Calculated properties

At the RPBE + transition-state theory with r2SCAN vibrations level, the Ni vacancy on Si-terminated MnP-type NiSi(101) (top atoms shifted to the lowest form found in the cut's own cell) (remark: the same calculation in r2SCAN missed its lab check on pure metals' adatoms; a lower path may exist; may depend on the cell's size; this form of the face wouldn't be stable in equilibrium) shows a log₁₀(D<sub>∥</sub> / cm² s⁻¹) of the defect at 300 °C, parallel to [010] of -15.2.
According to PBEsol + transition-state theory with r2SCAN vibrations, an extra Si atom adsorbed on the terminating Si layer of CsCl-type RuSi(210) (most stable bulk-truncated termination) (remark: the same calculation in r2SCAN missed its lab check on pure metals' adatoms; this ideal face wouldn't be stable in equilibrium) has a log₁₀(D<sub>∥</sub> / cm² s⁻¹) of the defect at 300 °C, parallel to [001] of -10.2.
According to RPBE + transition-state theory with r2SCAN vibrations, the point defect v<sub>Ti</sub> in orthorhombic TiSi<sub>2</sub> (Cmcm) (remark: the same calculation in r2SCAN missed its lab check on diffusion in compounds; a lower path may exist) has a base-10 logarithm of the c-axis defect diffusivity in cm²/s at 300 °C of -32.5.
According to RPBE + transition-state theory with r2SCAN vibrations, V_Rh–V_Si complex in cubic RhSi (P2<sub>1</sub>3) (remark: the same calculation in r2SCAN missed its lab check on diffusion in compounds; a lower path may exist) has a log₁₀ of the defect's own diffusivity (cm²/s, not multiplied by defect concentration) at 300 °C of -13.1.
According to PBEsol + transition-state theory with r2SCAN vibrations, the Al vacancy on Al/Y-terminated D019 Al3Y(0001) (ideal cut) (remark: the same calculation in r2SCAN missed its lab check on pure metals' adatoms; this ideal face wouldn't be stable in equilibrium) has a decimal logarithm of the defect diffusivity in cm²/s at 300 °C of -9.0, a log10(δD_s / cm³ s⁻¹) at 100 °C, stoichiometric crystal of -28.6, a log10(δD_s / cm³ s⁻¹) at 300 °C, stoichiometric crystal of -21.8 and a log10(δD_s / cm³ s⁻¹) at 400 °C, stoichiometric crystal of -20.0.
At the PBEsol + transition-state theory with r2SCAN vibrations level, Sc_ad on Sc/Si-terminated ScSi(001) (CrB type) (unreconstructed surface) (remark: the same calculation in r2SCAN missed its lab check on pure metals' adatoms; uses lower magnetic states in which it wasn't relaxed) shows a log₁₀(D<sub>∥</sub> / cm² s⁻¹) of the defect at 300 °C, parallel to [100] of -12.0, a decimal logarithm of the thickness-weighted surface mass diffusivity δD in cm³/s at 100 °C, [100] direction, in the stoichiometric crystal of -44.6, a decimal logarithm of the thickness-weighted surface mass diffusivity δD in cm³/s at 300 °C, [100] direction, in the stoichiometric crystal of -32.3 and a decimal logarithm of the thickness-weighted surface mass diffusivity δD in cm³/s at 400 °C, [100] direction, in the stoichiometric crystal of -28.9.
According to PBEsol + transition-state theory with r2SCAN vibrations, the Ir monovacancy on the Si termination of MnP-type IrSi(011) (most stable bulk-truncated termination) (remark: the same calculation in r2SCAN missed its lab check on pure metals' adatoms; the perfect crystal would probably distort at 0 K; a lower path may exist; the crystal distorts easily, so it may depend on the cell) has a log₁₀(D<sub>∥</sub> / cm² s⁻¹) of the defect at 300 °C, parallel to [100] of -18.4.
According to PBEsol + transition-state theory with r2SCAN vibrations, the Sc adatom on Al/Sc-terminated C15 Al2Sc(110) (most stable bulk-truncated termination) (remark: the same calculation in r2SCAN missed its lab check on pure metals' adatoms; its lowest form is Sc on Al's site plus Al adatom; a lower path may exist; no saddle was resolved above the path's highest minimum; the saddle point is unconfirmed; uses lower magnetic states in which it wasn't relaxed; this ideal face wouldn't be stable in equilibrium) has a base-10 logarithm of the defect diffusion coefficient (cm²/s) across [-110] at 300 °C of -19.4, a log10 of the surface mass-transport diffusivity δD (cm³/s) at 100 °C across [-110], stoichiometric crystal of -45.8, a log10 of the surface mass-transport diffusivity δD (cm³/s) at 300 °C across [-110], stoichiometric crystal of -32.7 and a log10 of the surface mass-transport diffusivity δD (cm³/s) at 400 °C across [-110], stoichiometric crystal of -29.1.
At the r2SCAN + transition-state theory with r2SCAN vibrations level, the Ni vacancy on Ni/Si-terminated fluorite NiSi2(331) (ideal cut, lowest-energy termination) (remark: this method missed its lab check on pure metals' adatoms; its lowest form is Si vacancy plus Si on Ni's site; a lower path may exist; this ideal face wouldn't be stable in equilibrium) shows a log₁₀(D<sub>∥</sub> / cm² s⁻¹) of the defect at 300 °C, parallel to [-110] of -15.2.
At the RPBE + transition-state theory with r2SCAN vibrations level, the Rh adatom on the Al-terminated RhAl(210) surface (CsCl structure) (most stable bulk-truncated termination) (remark: the same calculation in r2SCAN missed its lab check on pure metals' adatoms; a lower path may exist; uses lower magnetic states in which it wasn't relaxed) shows a base-10 logarithm of the defect diffusion coefficient (cm²/s) across [001] at 300 °C of -21.9, a log10 of the surface mass-transport diffusivity δD (cm³/s) at 100 °C across [001], stoichiometric crystal of -46.0, a log10 of the surface mass-transport diffusivity δD (cm³/s) at 300 °C across [001], stoichiometric crystal of -32.8 and a log10 of the surface mass-transport diffusivity δD (cm³/s) at 400 °C across [001], stoichiometric crystal of -29.1.
According to r2SCAN + transition-state theory with r2SCAN vibrations, Si_ad on Si/Ti-terminated TiSi(001) (FeB type) (most stable bulk-truncated termination) (remark: this method missed its lab check on pure metals' adatoms; this ideal face wouldn't be stable in equilibrium) has a base-10 logarithm of the defect diffusion coefficient (cm²/s) across [010] at 300 °C of -16.0.
According to PBEsol + transition-state theory with r2SCAN vibrations, the Nb adatom on Al/Nb-terminated D022 Al3Nb(112) (ideal cut) (remark: the same calculation in r2SCAN missed its lab check on pure metals' adatoms; its lowest form is Nb on Al's site plus Al adatom; a lower path may exist; uses lower magnetic states in which it wasn't relaxed) has a log₁₀(D<sub>∥</sub> / cm² s⁻¹) of the defect at 300 °C, parallel to [11-1] of -16.4, a decimal logarithm of the thickness-weighted surface mass diffusivity δD in cm³/s at 100 °C, [11-1] direction, in the stoichiometric crystal of -59.9, a decimal logarithm of the thickness-weighted surface mass diffusivity δD in cm³/s at 300 °C, [11-1] direction, in the stoichiometric crystal of -42.1 and a decimal logarithm of the thickness-weighted surface mass diffusivity δD in cm³/s at 400 °C, [11-1] direction, in the stoichiometric crystal of -37.2.
According to r2SCAN + transition-state theory with r2SCAN vibrations, Zr vacancy in ZrAl (Cmcm) (remark: this method missed its lab check on diffusion in compounds; its lowest form is Al vacancy plus Al on Zr's site; uses lower magnetic states in which it wasn't relaxed) has a base-10 logarithm of the a-axis defect diffusivity in cm²/s at 300 °C of -17.3.
According to RPBE + transition-state theory with r2SCAN vibrations, the Hf adatom on the Al termination of DO22 Al<sub>3</sub>Hf(001) (surface reconstructed within the as-cleaved cell, lowest-energy structure found) (remark: the same calculation in r2SCAN missed its lab check on pure metals' adatoms; its lowest form is Hf on Al's site plus Al adatom) has a decimal logarithm of the defect diffusivity in cm²/s at 300 °C of -22.3, a log10(δD_s / cm³ s⁻¹) at 100 °C, stoichiometric crystal of -49.9, a log10(δD_s / cm³ s⁻¹) at 300 °C, stoichiometric crystal of -36.2 and a log10(δD_s / cm³ s⁻¹) at 400 °C, stoichiometric crystal of -32.4.
At the RPBE + transition-state theory with r2SCAN vibrations level, the point defect Mo<sub>i</sub> in rhombohedral Al<sub>5</sub>Mo (R-3c) (remark: the same calculation in r2SCAN missed its lab check on diffusion in compounds; its lowest form is Mo on Al's site plus Al interstitial; a lower path may exist) shows a log10 D<sub>defect</sub> (cm²/s) at 300 °C, in-plane (⊥ c) of -8.0.
According to r2SCAN + transition-state theory with r2SCAN vibrations, the Al vacancy on Al/Ni-terminated CsCl-type NiAl(110) (ideal cut) (remark: this method missed its lab check on pure metals' adatoms) has a base-10 logarithm of the defect diffusion coefficient (cm²/s) across [001] at 300 °C of -17.6, a log10 of the surface mass-transport diffusivity δD (cm³/s) at 100 °C across [001], stoichiometric crystal of -56.9, a log10 of the surface mass-transport diffusivity δD (cm³/s) at 300 °C across [001], stoichiometric crystal of -40.2 and a log10 of the surface mass-transport diffusivity δD (cm³/s) at 400 °C across [001], stoichiometric crystal of -35.6.